Crystal, System, Functional, Remark, E(TS) − E(separated reactants) [eV], "Ea,rev [eV]"
SiO2(101) surface in the α-cristobalite phase with a silanol number of 4.9 OH/nm² (single silanols), "etch step (*O)3ZrF + HF(g) → (*O)2ZrF2···*OH (HF adding across the Zr-O back bond; Zr in place of the reacting Si atom), 1.63 nm² cell", r²SCAN+rVV10, this method missed its lab check on barriers; a lower path may exist, -0.54, 0.41